tetragonal ThSiS (space group I4/mmm, no. 139), P substituting for S, 1 in every 10 substituted; DFT (r2SCAN); ΔE$_{sub}$: 1.68 eV
rhombohedral PtRu$_{2}$ (space group R32, no. 155), Au substituting for Ru (next to 6 Pt and 6 Ru), 1 in every 16 substituted; rSCAN (remark: doubtful: it includes the strain energy of another functional's geometry); ΔE$_{sub}$: 1.29 eV
wurtzite CuI, Te substituting for I, 1 in every 18 substituted; PBE+D3(BJ) (remark: doubtful: it includes the strain energy of another functional's geometry); ΔE$_{sub}$: 0.89 eV
trigonal ZnCdS$_{2}$ (space group P3m1, no. 156), Se substituting for S (next to 1 Cd and 3 Zn), 1 in every 18 substituted; DFT (PBEsol); ΔE$_{sub}$: 0.16 eV
cubic Laves phase Al$_{2}$Lu (space group Fd-3m, no. 227), Sr substituting for Lu, 1 in every 8 substituted; SCAN (remark: doubtful: it includes the strain energy of another functional's geometry); ΔE$_{sub}$: 1.27 eV
tetragonal TaZr$_{2}$C$_{2}$N (space group I4/mmm, no. 139), Ti substituting for Zr, 1 in every 10 substituted; PET-OMat-S (machine-learned potential); ΔE$_{sub}$: 0.16 eV
tetragonal SrHfO3 (space group I4/mcm), La substituting for Sr, 1 in 6; DFT (PBEsol) (remark: doubtful); ΔE$_{sub}$: 0.93 eV
AuSn (space group Cmcm), Al substituting for Sn, under -1.5% of biaxial strain in the (11-20) plane, 1 in 16; optB88-vdW (remark: doubtful: it includes the strain energy of another functional's geometry); ΔE$_{sub}$: -0.47 eV
B2Al3P4As (space group R3m), Ge substituting for P (site 2 of 4), 1 in 16; optB86b-vdW (remark: doubtful: it includes the strain energy of another functional's geometry); ΔE$_{sub}$: 0.69 eV
orthorhombic CdB$_{4}$Sn (space group Pmmm, no. 47), Li substituting for Cd, 1 in every 4 substituted; optB88-vdW (remark: doubtful: it includes the strain energy of another functional's geometry); ΔE$_{sub}$: -1.76 eV
trigonal TiZrHfN$_{3}$ (space group P3m1, no. 156), O substituting for N (next to 3 Hf and 3 Zr), 1 in every 12 substituted; SCAN (remark: doubtful: it includes the strain energy of another functional's geometry); ΔE$_{sub}$: -1.24 eV
SnGeSi4 (space group Cm), In substituting for Si (site 3 of 8), 1 in 24; DFT (LDA) (remark: doubtful: it includes the strain energy of another functional's geometry); ΔE$_{sub}$: 0.84 eV